CuHg2GaTe3S in Cm | TM (remark: doubtful: it includes the strain energy of another functional's geometry) | ΔE_mix vs. I-42m CuHg2GaS4 and I-42m CuHg2GaTe4 14.74 meV per atom